First-principles data

Ge7 Si4 Sn3 (R3m), ordered, space group R3m, 14% unlike pairs by AM05 → formation enthalpy 0.08 eV per atom
MoIr3 (Cmcm) by vdW-DF2 (remark: doubtful: it includes the strain energy of another functional's geometry) → formation enthalpy -0.14 eV per atom
Hf3TiRh4Ge4 (Pm) by DFT-PBEsol → formation enthalpy -0.90 eV per atom
Cd1 Co2 Mg1 Te4 (I-4m2) by DFT-r2SCAN → formation enthalpy -0.20 eV per atom
Al2 Cu1 Ni2 Rh1 (Amm2) by DFT-HSE06 (remark: doubtful: it includes the strain energy of another functional's geometry) → formation enthalpy -0.48 eV per atom
Nb6GaSn (Pm-3) by DFT-PBEsol → formation enthalpy -0.20 eV per atom
Hg3 Se1 Sn1 Te3 (R3m) by optB88-vdW (remark: doubtful: it includes the strain energy of another functional's geometry) → formation enthalpy -0.12 eV per atom
Mo4 Ta2 W3 (P-3m1) by DFT-PBEsol → formation enthalpy -0.12 eV per atom
Br6 Li2 Sn1 (P-31m) by MACE-MPA-0+D3(BJ) (machine-learned potential) → formation enthalpy -1.37 eV per atom
Ta2Ag3 (I4/mmm) by DFT-PBEsol → formation enthalpy 0.28 eV per atom
Sc2NAs (R-3m) by RPA@r²SCAN → formation enthalpy -1.52 eV per atom
La4 O1 Pb2 (I4/mmm) by BEEF-vdW (remark: doubtful: it includes the strain energy of another functional's geometry) → formation enthalpy -1.19 eV per atom
F6 Ga1 Hg1 In1 (P312) by vdW-DF-cx (remark: doubtful: it includes the strain energy of another functional's geometry) → formation enthalpy -2.00 eV per atom
MgNi4Sb2 (R-3m) by MACE-MPA-0 (machine-learned potential) (remark: doubtful: it relaxed to a cell whose proportions differ from the given one's by over 8%) → formation enthalpy -0.12 eV per atom
double perovskite strontium copper tellurate by r²SCAN+rVV10 (remark: doubtful: it includes the strain energy of another functional's geometry) → formation enthalpy -2.15 eV per atom
K2SrZn2Se3S (P1), P1 order with 41% unlike pairs by DFT-PBEsol (remark: doubtful: it relaxed to a cell whose proportions differ from the given one's by over 8%) → formation enthalpy -1.18 eV per atom